Simulation summary

compound	case	theory	remark	¹⁷O a_iso [MHz]	¹⁷O hyperfine principal value (smallest in magnitude) [MHz]	¹⁷O hyperfine coupling Ayy (intermediate-magnitude principal value) [MHz]	principal ¹⁷O hyperfine coupling constant of largest magnitude [MHz]
amorphous InGaZnO4 quenched at 270 K/ps	O atom (neighbours Ga at 2.07 Å (which has 5 O), In at 2.16 Å (6 O), In at 2.16 Å (6 O), In at 2.19 Å (4 O); 2.85 Å from the defect) at an O vacancy (charge +1; the missing O was bonded to 1 In and 2 Zn; nearest metals Zn at 1.7 Å, In at 1.9 Å, Zn at 2.3 Å, In at 3.3 Å and Zn at 3.3 Å)	r2SCAN	not checked against measurements; a learned potential made the glass; it may ionize in a larger cell; this form is never the stable one in HSE06	-58.9	-50.5	-50.7	-75.6